compound, functional, remark, ΔH_rxn at 298 K [kJ/mol]
the gas-phase reaction Al(CH3)F2 → AlF2 + CH3, optB88-vdW//PBE0-D3(BJ), not checked against measurements, 332.5